compound, system, functional, remark, result
"H2O adsorbed on fluorinated rutile GeO2(110), with 5.6 terminal F and 5.6 bridging F per nm²", "coverage 0.93 per nm², intact", HSE06-D3//r²SCAN+rVV10, not checked against measurements; depends on the slab's thickness, adsorption energy (negative if bound) -0.29 eV
Ru(dmbd)(CO)3 adsorbed on Al-terminated RuAl(100), "dmbd: 2,3-dimethylbutadiene", RPBE//rev-vdW-DF2, the same calculation in rev-vdW-DF2 missed its lab check, "adsorption energy (negative if bound) 0.25 eV; formation energy (against Ru(s), CH4(g), H2O(g) and H2(g)) 12.44 eV"
NH2 on an a-SiO2 slab with a surface density of 4.1 F per nm², "molecular adsorption, coverage 0.69 nm⁻²", HSE06-D3//r²SCAN+rVV10, "not checked against measurements; one small patch, and a learned potential made the glass; the surface is metastable, as it has a lower form", adsorption energy (negative if bound) -0.36 eV
N2O adsorbed on Rh(111), -, RPBE//rev-vdW-DF2, the same calculation in rev-vdW-DF2 missed its lab check, "adsorption energy (negative if bound) 0.22 eV; formation energy (against NH3(g), H2O(g) and H2(g)) 4.59 eV"
Hf(OtBu)4 adsorbed on amorphous Al2O3 with 7.2 OH per nm², "molecular adsorption, coverage 0.45 nm⁻²", HSE06-D3//r²SCAN+rVV10, "not checked against measurements; partly dissociated, with a bond stretched by over 18%; one small patch, and a learned potential made the glass; the surface is metastable, as it has a lower form; a bond of the surface opens", adsorption energy (negative if bound) -2.08 eV
"ZrCp(NMe2)3 adsorbed on hydroxylated hexagonal La2O3(0001), with 10.0 OH per nm²", "molecular adsorption, coverage 0.83 nm⁻²", HSE06-D3//r²SCAN+rVV10, "not checked against measurements; one of several forms of this termination; the surface is metastable, as it has a lower form", adsorption energy (negative if bound) -1.56 eV
FeCp2 adsorbed on bare Cu(111), "coverage 1.14 per nm², intact", rev-vdW-DF2, the same calculation in r2SCAN+rVV10 missed its lab check, adsorption energy (negative if bound) -0.59 eV
MoBr3 adsorbate on Mo(321), -, RPBE//rev-vdW-DF2, "the same calculation in rev-vdW-DF2 missed its lab check; some starts fell apart, so it may be short-lived", "adsorption energy (negative if bound) -4.10 eV; formation energy (against Mo(s), HBr(g) and H2(g)) -3.74 eV"
"B2H6 adsorption complex on hydroxylated m-HfO2(-111) (2.3 terminal OH/nm², 2.3 bridging OH/nm², 2.3 H2O/nm²)", "molecular adsorption, coverage 0.76 nm⁻²", ωB97M-V//r²SCAN+rVV10, not checked against measurements, adsorption energy (negative if bound) -0.48 eV
Ta(NtBu)(NEt2)3 adsorbed on a free monolayer of MoS2, "coverage 0.72 per nm², intact", r²SCAN+rVV10, not checked against measurements, adsorption energy (negative if bound) -1.03 eV
SiFI3 adspecies on the Si-terminated (011) surface of PtSi (cell axes b < a < c), -, r²SCAN+rVV10//rev-vdW-DF2, "the same calculation in rev-vdW-DF2 missed its lab check; a pose with a barely broken bond is lower; some starts fell apart, so it may be short-lived", "adsorption energy (negative if bound) -0.70 eV; formation energy (against HF(g), SiH4(g), HI(g) and H2(g)) -4.03 eV"
tmeda adsorbed on Si-terminated NiSi2(111), tmeda: tetramethylethylenediamine, optB88-vdW//rev-vdW-DF2, the same calculation in rev-vdW-DF2 missed its lab check, "adsorption energy (negative if bound) -1.59 eV; formation energy (against CH4(g), NH3(g) and H2(g)) 4.12 eV"